{"formula": "K₃Rh₉In₃Sn₈", "sg": "R3̄m, #166", "xc": "r2SCAN+rVV10", "B0 [GPa]": 40}
{"formula": "MgMo₂Si₂", "sg": "P4/mbm, #127", "case": "slab: large", "xc": "r2SCAN meta-GGA", "remark": "−2.00 eV on another face", "r²SCAN adsorption energy of O [eV]": -1.77}
{"formula": "Sr23HgSi8O40", "sg": "Pmm2", "xc": "r2SCAN meta-GGA", "crystallographic density Dx [g cm⁻³]": 5.01, "energy relative to competing phases [meV atom⁻¹]": 25, "cohesive energy [eV/atom]": 5.81}
{"formula": "TiWCrCo₃SnGe₂", "sg": "Pmn2₁, #31", "xc": "r2SCAN meta-GGA", "largest site-resolved magnetic moment [μB]": 2.54, "Js [T]": 0.00, "spin polarization ratio at the Fermi energy (absolute value) [%]": 0.00, "energy advantage of parallel spin alignment over the best alternative arrangement [meV per magnetic atom]": -81.2}
{"formula": "(101̄8) Ga₂GeS₂ surface", "sg": "P3̄m1, #164", "xc": "r2SCAN+D4", "remark": "perhaps lowered by a distortion", "surface formation energy [J/m²]": 0.65}
{"formula": "Y₄ZrN₄F₂", "sg": "P3̄m1, #164", "xc": "r2SCAN+rVV10", "enthalpy of formation [eV/atom]": -2.56}
{"formula": "rutile germanium(IV) oxide", "sg": "P4₂/mnm, #136", "xc": "r2SCAN+rVV10", "electron effective mass m* [m₀]": 0.27}
{"formula": "Sr₂C₃", "sg": "C2/m, #12", "case": "N at the C position (NC)", "xc": "the study of a defect (r2SCAN+rVV10, against HSE06's band edges)", "ΔHf of the defect at EF = E_VBM + Eg/2 in its most favorable growth limit [eV]": -0.07}
{"formula": "RhTi₂Te₄", "sg": "C2/m, #12", "xc": "r2SCAN meta-GGA", "V/N [Å3/atom]": 23.6}
{"formula": "CsAuGa₂S₄", "sg": "P2/m, #10", "xc": "HSE06 hybrid DFT", "calculated min. direct gap [eV]": 4.05, "calculated electronic band gap Eg with SOC included [eV]": 3.90}
{"formula": "Li₈Ba₁₆Sc₈AlSi₁₅", "sg": "P1, #1", "xc": "r2SCAN meta-GGA", "V/N [Å3/atom]": 29.0}
{"formula": "Sc₂Ge", "sg": "Pnma, #62", "xc": "r2SCAN meta-GGA", "shear modulus μ [GPa]": 43, "elastic modulus [GPa]": 107}
{"formula": "(130) NaPt₂Au₃O₆ surface", "sg": "C2/m, #12", "xc": "r2SCAN meta-GGA", "remark": "may be polar", "surface formation energy [J/m²]": 1.03}
{"formula": "barium yttrium oxide (BaY₂O₄)", "sg": "Pnma, #62", "xc": "r2SCAN meta-GGA", "net spin moment [μ_B/atom]": 0.00}
{"formula": "(112̄0) Hf₄ReMnIr₂ surface", "sg": "R3̄m, #166", "case": "spin polarization neglected", "xc": "r2SCAN meta-GGA", "E_vac − EF [eV]": 4.49}
{"formula": "Rb₂MgAlGe₂", "sg": "Pmma, #51", "xc": "r2SCAN meta-GGA", "enthalpy of formation [eV/atom]": -0.10}
{"formula": "(011̄) Sr₄Mg₂WTeO₁₂ surface", "sg": "P1̄, #2", "xc": "r2SCAN+rVV10", "surface formation energy [J/m²]": 1.56}
{"formula": "Co2Se3", "sg": "Pbcn", "case": "(100) surface, slab: large", "xc": "RPBE", "adsorption energy of atomic oxygen at the GGA-RPBE level [eV]": 2.08, "*OOH adsorption energy ΔE from RPBE [eV]": 4.05, "RPBE adsorption energy difference ΔE_O − ΔE_OOH [eV]": -1.97}
{"formula": "Fe3NiAl4", "sg": "Pmma", "case": "(001) surface", "xc": "r2SCAN meta-GGA", "surface formation energy [J/m²]": 2.11}
{"formula": "SrCu3Al2", "sg": "Pnma", "case": "(100) surface", "xc": "the study of adsorption in HSE06+D4 (starting from r2SCAN's structures)", "energy of adsorption of hydrogen from D4-corrected HSE06 [eV]": -0.78, "energy of adsorption of nitrogen from D4-corrected HSE06 [eV]": -0.87, "E_ads(H) − E_ads(N) (HSE06+D4) [eV]": 0.08}
{"formula": "Cu2MnGeSe4", "sg": "Pmn21", "xc": "r2SCAN meta-GGA", "shear modulus μ [GPa]": 24, "elastic modulus [GPa]": 64}
{"formula": "Mn9Pd10Ge8", "sg": "R3", "xc": "r2SCAN meta-GGA", "largest site-resolved magnetic moment [μB]": 4.05, "Js [T]": 1.01, "spin polarization ratio at the Fermi energy (absolute value) [%]": 22, "energy advantage of parallel spin alignment over the best alternative arrangement [meV per magnetic atom]": 60}
{"formula": "Be₆BPO₄N₄", "sg": "Pmn2₁, #31", "xc": "r2SCAN+rVV10", "remark": "no self-trapped carrier was found", "self-trapping energy for holes [eV]": 0.00}
{"formula": "NiBi₂", "sg": "P6₃/mmc, #194", "xc": "r2SCAN meta-GGA", "net spin moment [μ_B/atom]": 0.00}